Within r2SCAN+rVV10 with HSE06 band edges, P4/n SrBr2(001) on F-43m GaAs(110) is found to have a valence offset (film less substrate) of -2.10 eV and a conduction offset (film less substrate) of 2.10 eV.